Calculated properties

binary-encounter-Bethe (BEB) theory on Hartree-Fock orbitals with an ωB97M-V threshold run on gaseous TaEtCl3, name: trichloro(ethyl)tantalum (remark: not checked against measurements; Hartree-Fock's electronic state may differ from DFT's) finished: 8 eV total electron ionisation (EI) cross-section = 0.0904 Å², 10 eV total electron ionisation (EI) cross-section = 0.332 Å², 12 eV total electron ionisation (EI) cross-section = 0.600 Å², 15 eV total electron ionisation (EI) cross-section = 2.10 Å², 20 eV total electron ionisation (EI) cross-section = 6.65 Å², 30 eV total electron ionisation (EI) cross-section = 12.7 Å²